{"formula": "Yb₃LuCo₈", "sg": "#115", "xc": "MACE-MPA-0 (machine-learned potential)", "Voigt–Reuss–Hill shear modulus [GPa]": 27.88, "modulus of elasticity (Hill average) [GPa]": 76.57, "maximum zone-centre phonon frequency ω_max of the modelled cell [1/cm]": 240.0, "mixing enthalpy with respect to Fd3̄m YbCo₂ and Fd3̄m LuCo₂ [meV atom⁻¹]": -27.34, "Poisson's ratio νH in the Hill approximation": 0.373, "longitudinal wave speed cL in a polycrystal [km s⁻¹]": 3.574}
{"formula": "BaCa₂Zn₃O₃S₃", "sg": "#146", "xc": "LC-ωPBE", "Voigt–Reuss–Hill shear modulus [GPa]": 36.23, "modulus of elasticity (Hill average) [GPa]": 93.61, "maximum zone-centre phonon frequency ω_max of the modelled cell [1/cm]": 559.4, "mixing enthalpy with respect to P3m1 BaZnOS and P3m1 CaZnOS [meV atom⁻¹]": -6.190, "Poisson's ratio νH in the Hill approximation": 0.292, "longitudinal wave speed cL in a polycrystal [km s⁻¹]": 5.391}
{"formula": "LaSc₃O₆", "sg": "#146", "xc": "SevenNet-0 (machine-learned potential)", "Voigt–Reuss–Hill shear modulus [GPa]": 61.85, "modulus of elasticity (Hill average) [GPa]": 162.1, "single-crystal elastic constant C11 [GPa]": 256.2, "single-crystal elastic constant C12 [GPa]": 125.8, "single-crystal elastic constant C13 [GPa]": 90.91, "single-crystal elastic constant C33 [GPa]": 183.5}
{"formula": "AgCuFe₂O₄", "sg": "#187", "xc": "DFT-r2SCAN", "remark": "doubtful: it relaxed to a cell whose proportions differ from the given one's by over 8%", "Voigt–Reuss–Hill shear modulus [GPa]": 42.94, "modulus of elasticity (Hill average) [GPa]": 117.9, "single-crystal elastic constant C11 [GPa]": 219.0, "single-crystal elastic constant C12 [GPa]": 82.97, "single-crystal elastic constant C13 [GPa]": 107.3, "single-crystal elastic constant C33 [GPa]": 440.2}
{"formula": "Ag₂ZnPbTe₄", "sg": "#82", "xc": "SevenNet-l3i5 (machine-learned potential)", "Voigt–Reuss–Hill shear modulus [GPa]": 8.30, "modulus of elasticity (Hill average) [GPa]": 22.85, "single-crystal elastic constant C11 [GPa]": 38.76, "single-crystal elastic constant C12 [GPa]": 28.85, "single-crystal elastic constant C13 [GPa]": 26.94, "single-crystal elastic constant C33 [GPa]": 36.23}
{"formula": "ZrTi₂Ni₃Si₃", "sg": "#156", "xc": "PET-OMat-S (machine-learned potential)", "Voigt–Reuss–Hill shear modulus [GPa]": 90.20, "modulus of elasticity (Hill average) [GPa]": 227.6, "single-crystal elastic constant C11 [GPa]": 282.5, "single-crystal elastic constant C12 [GPa]": 98.10, "single-crystal elastic constant C13 [GPa]": 101.4, "single-crystal elastic constant C33 [GPa]": 266.7}
{"formula": "TiTaW₂Mo₄", "sg": "#123", "xc": "EAM (force field)", "Voigt–Reuss–Hill shear modulus [GPa]": 108.7, "modulus of elasticity (Hill average) [GPa]": 285.1, "single-crystal elastic constant C11 [GPa]": 401.7, "single-crystal elastic constant C12 [GPa]": 172.0, "single-crystal elastic constant C13 [GPa]": 185.1, "single-crystal elastic constant C33 [GPa]": 385.3}
{"formula": "ZnSnBi₂", "sg": "#122", "xc": "PET-OMat-S (machine-learned potential)", "Voigt–Reuss–Hill shear modulus [GPa]": 14.51, "modulus of elasticity (Hill average) [GPa]": 38.20, "single-crystal elastic constant C11 [GPa]": 44.75, "single-crystal elastic constant C12 [GPa]": 28.89, "single-crystal elastic constant C13 [GPa]": 29.26, "single-crystal elastic constant C33 [GPa]": 47.51}
{"formula": "L12 VIr₃", "xc": "PET-OMAD-S (machine-learned potential)", "Voigt–Reuss–Hill shear modulus [GPa]": 213.1, "modulus of elasticity (Hill average) [GPa]": 524.2, "single-crystal elastic constant C11 [GPa]": 528.6, "single-crystal elastic constant C12 [GPa]": 220.6, "single-crystal elastic constant C44 [GPa]": 264.9, "Poisson's ratio νH in the Hill approximation": 0.230}
{"formula": "MgLa2TiO6", "sg": "C2/m", "xc": "DFT-PBEsol", "Voigt–Reuss–Hill shear modulus [GPa]": 82.95, "modulus of elasticity (Hill average) [GPa]": 212.2, "Poisson's ratio νH in the Hill approximation": 0.279, "longitudinal wave speed cL in a polycrystal [km s⁻¹]": 6.615, "transverse wave speed cT in a polycrystalline solid [km s⁻¹]": 3.662}
{"formula": "ScGaAl₂N₄", "sg": "#111", "xc": "PET-MAD-S 1.6 (machine-learned potential)", "Voigt–Reuss–Hill shear modulus [GPa]": 89.07, "modulus of elasticity (Hill average) [GPa]": 229.6, "single-crystal elastic constant C11 [GPa]": 248.9, "single-crystal elastic constant C12 [GPa]": 144.2, "single-crystal elastic constant C13 [GPa]": 147.1, "single-crystal elastic constant C33 [GPa]": 258.3}
{"formula": "Zr3SiC", "sg": "Pm-3m", "xc": "SevenNet-l3i5 (machine-learned potential)", "Voigt–Reuss–Hill shear modulus [GPa]": 52.53, "modulus of elasticity (Hill average) [GPa]": 140.2, "single-crystal elastic constant C11 [GPa]": 294.1, "single-crystal elastic constant C12 [GPa]": 64.56, "single-crystal elastic constant C44 [GPa]": 29.21, "Poisson's ratio νH in the Hill approximation": 0.334}
{"formula": "Ba3Lu4O9", "sg": "R32", "xc": "MACE-MPA-0+D3(BJ) (machine-learned potential)", "Voigt–Reuss–Hill shear modulus [GPa]": 57.24, "modulus of elasticity (Hill average) [GPa]": 147.1, "single-crystal elastic constant C11 [GPa]": 204.1, "single-crystal elastic constant C12 [GPa]": 83.45, "single-crystal elastic constant C13 [GPa]": 56.92, "single-crystal elastic constant C33 [GPa]": 224.0}
{"formula": "SrCu₂SiSSe₃", "sg": "#1", "xc": "MACE-MPA-0 (machine-learned potential)", "Voigt–Reuss–Hill shear modulus [GPa]": 16.98, "modulus of elasticity (Hill average) [GPa]": 44.21, "Poisson's ratio νH in the Hill approximation": 0.302, "longitudinal wave speed cL in a polycrystal [km s⁻¹]": 3.586, "transverse wave speed cT in a polycrystalline solid [km s⁻¹]": 1.910, "θD^el [K]": 224.0}
{"formula": "AuPd₂In", "sg": "#139", "xc": "PET-OMAD-S (machine-learned potential)", "Voigt–Reuss–Hill shear modulus [GPa]": 44.33, "modulus of elasticity (Hill average) [GPa]": 121.5, "single-crystal elastic constant C11 [GPa]": 204.9, "single-crystal elastic constant C12 [GPa]": 114.6, "single-crystal elastic constant C13 [GPa]": 144.6, "single-crystal elastic constant C33 [GPa]": 183.8}
{"formula": "Ag₂InGaO₄", "sg": "#166", "case": "SL with (m, n) = (1, 1)", "xc": "PET-OMAD-S+D3(BJ) (machine-learned potential)", "Voigt–Reuss–Hill shear modulus [GPa]": 32.11, "modulus of elasticity (Hill average) [GPa]": 89.42, "single-crystal elastic constant C11 [GPa]": 188.9, "single-crystal elastic constant C12 [GPa]": 86.88, "single-crystal elastic constant C13 [GPa]": 92.00, "single-crystal elastic constant C33 [GPa]": 387.0}
{"formula": "Y₂Pt₃AuAl₂", "sg": "#156", "xc": "PET-OMat-S (machine-learned potential)", "Voigt–Reuss–Hill shear modulus [GPa]": 46.67, "modulus of elasticity (Hill average) [GPa]": 123.9, "single-crystal elastic constant C11 [GPa]": 190.9, "single-crystal elastic constant C12 [GPa]": 111.1, "single-crystal elastic constant C13 [GPa]": 75.62, "single-crystal elastic constant C33 [GPa]": 177.0}
{"formula": "Ca₂Si₃O₈", "sg": "#12", "xc": "DFT-PBEsol", "Voigt–Reuss–Hill shear modulus [GPa]": 74.97, "modulus of elasticity (Hill average) [GPa]": 195.4, "Poisson's ratio νH in the Hill approximation": 0.303, "longitudinal wave speed cL in a polycrystal [km s⁻¹]": 8.582, "transverse wave speed cT in a polycrystalline solid [km s⁻¹]": 4.561}
{"formula": "AuZn₂Al₆", "sg": "#189", "xc": "MACE-MPA-0 (machine-learned potential)", "Voigt–Reuss–Hill shear modulus [GPa]": 15.12, "modulus of elasticity (Hill average) [GPa]": 42.44, "single-crystal elastic constant C11 [GPa]": 106.6, "single-crystal elastic constant C12 [GPa]": 60.30, "single-crystal elastic constant C13 [GPa]": 68.44, "single-crystal elastic constant C33 [GPa]": 71.23}
{"formula": "Pt₅Li", "sg": "#12", "xc": "MACE-MPA-0 (machine-learned potential)", "Voigt–Reuss–Hill shear modulus [GPa]": 68.93, "modulus of elasticity (Hill average) [GPa]": 184.8, "Poisson's ratio νH in the Hill approximation": 0.340, "longitudinal wave speed cL in a polycrystal [km s⁻¹]": 3.971, "transverse wave speed cT in a polycrystalline solid [km s⁻¹]": 1.953, "θD^el [K]": 264.5}
{"formula": "Rb₂PdCl₃Br", "sg": "#38", "xc": "PET-MAD-S 1.6+D3(BJ) (machine-learned potential)", "Voigt–Reuss–Hill shear modulus [GPa]": 9.33, "modulus of elasticity (Hill average) [GPa]": 22.93, "maximum zone-centre phonon frequency ω_max of the modelled cell [1/cm]": 312.9, "Poisson's ratio νH in the Hill approximation": 0.229, "longitudinal wave speed cL in a polycrystal [km s⁻¹]": 2.791, "transverse wave speed cT in a polycrystalline solid [km s⁻¹]": 1.654}
{"formula": "Ti6In2C", "sg": "P4/mmm", "xc": "MACE-MPA-0 (machine-learned potential)", "Voigt–Reuss–Hill shear modulus [GPa]": 55.85, "modulus of elasticity (Hill average) [GPa]": 142.8, "single-crystal elastic constant C11 [GPa]": 161.9, "single-crystal elastic constant C12 [GPa]": 82.27, "single-crystal elastic constant C13 [GPa]": 87.39, "single-crystal elastic constant C33 [GPa]": 132.6}
{"formula": "Ca₂PdO₄", "sg": "#65", "xc": "DFT-PBEsol", "Voigt–Reuss–Hill shear modulus [GPa]": 55.16, "modulus of elasticity (Hill average) [GPa]": 140.7, "Poisson's ratio νH in the Hill approximation": 0.276, "longitudinal wave speed cL in a polycrystal [km s⁻¹]": 6.506, "transverse wave speed cT in a polycrystalline solid [km s⁻¹]": 3.622}
{"formula": "ZrCuIn5", "sg": "P4/mmm", "xc": "PET-MAD-S 1.6 (machine-learned potential)", "Voigt–Reuss–Hill shear modulus [GPa]": 17.95, "modulus of elasticity (Hill average) [GPa]": 49.55, "single-crystal elastic constant C11 [GPa]": 94.62, "single-crystal elastic constant C12 [GPa]": 41.03, "single-crystal elastic constant C13 [GPa]": 65.97, "single-crystal elastic constant C33 [GPa]": 97.91}